Computed values

CsK2FeCl5 [I4/mcm] / r2SCAN+U+rVV10 / first-neighbor distance r(Fe–Cl) 2.31 Å / first-neighbor distance r(K–Cl) 3.10 Å / first-neighbor distance r(Cs–Cl) 3.56 Å